At the AM05 level, Cd substituting for Mo in MoN (P3m1) (1 in 18) shows a N(E) within ~0.4 eV of EF of 0.507 states/eV per atom.
At the PET-OMAD-S+D3(BJ) (machine-learned potential) level, Pb_{Rh} in CuRhSiS4 (Imma) (1 in 4) shows a substitution energy of 2.27 eV.
According to GGA-PBEsol, Lu_{Ba} in Ba2LaRuO6 (P-1) (1 in 6) (remark: not the ground state; doubtful: differences from other cells or methods may come from unequal k-meshes, smearings or other settings) has a maximum spin magnetic moment on a single atom of 1.497 μB.
At the r2SCAN meta-GGA level, Ca_{Mg} (site 3 of 3) in Mg5In (C2/m) (1 in 45) shows a substitution energy of -0.06 eV.
At the EAM (force field) level, the (110) surface of MoPt2Ag (P4/mmm) (7.9 Å film) shows a γ_surf of 1.96 J/m².
At the SevenNet-0+D3(BJ) (machine-learned potential) level, Hf2TiS4Se2 (C2/m) shows a frequency of the lowest Γ-point optical mode (negative values denote imaginary frequencies) of 52.92 1/cm.
According to HISS, a sheet of ZrSnTe4 (P2/m) (1 layer) (remark: doubtful) has a N(E) within ~0.2 eV of EF of 0.174 states/eV per atom.
According to HISS, Sn_{Ta} (site 3 of 4) in Ta4Nb2VC7 (R3m) (25% Sn) has a N(E) within ~0.4 eV of EF of 0.205 states/eV per atom.
According to GGA-PBEsol, Ca3CuIn3Si2 (P-62m) has a N(E) within ~0.2 eV of EF of 0.256 states/eV per atom, a shear modulus (VRH average) of 42.45 GPa, a Hill Young's modulus EH of 103.0 GPa, a stiffness matrix element C11 of 110.5 GPa, a stiffness matrix element C12 of 39.53 GPa and a stiffness matrix element C13 of 31.24 GPa.
At the GGA-PBEsol level, TaNb10(110) surface (C2/m) (9.6 Å film) shows a γ_surf of 2.70 J/m².
According to optB88-vdW, a two-dimensional crystal of PdBr3 (C2/m) (1 layer) (remark: doubtful) has a formation energy per atom of -0.46 eV/atom.
According to GGA-PBEsol, Va_{Rh}^× (5-fold site) in LaRh2P2 (I4/mmm) (30-atom cell) has a N(E) within ~0.4 eV of EF of 0.420 states/eV per atom.
According to HISS+SOC, Hg_{Cd}^× in ordered Cd0.25Hg0.75S0.5Te0.5 (Amm2) (32-atom cell) has a computed largest energy gap near the Fermi level of 0.229 eV and a computed E_LUMO − E_HOMO of 0.229 eV.
According to r2SCAN+D3(BJ), Ti2VSe6 (C2/m) has a bulk modulus of 37 GPa.
At the r2SCAN+rVV10 level, Be2ZnTe3(010) surface (Cc) (12.2 Å film) shows a valence band maximum below the vacuum level of 5.44 eV.
According to GGA-PBEsol, Pd_{Ru} in Ti2WRu (P4/mmm) (25% Pd) has a N(E) within ~0.4 eV of EF of 0.781 states/eV per atom.